We ran PET-OMat-S (machine-learned potential) on CsIrSe2 (R3m, rhombohedral) and found that its average volume per atom is 26.2 Å³ per atom.